Q: What does DFT (PBEsol) give for hexagonal KLaSe₂ (P6₃/mmc, no. 194)?
A: The εs is 12.6.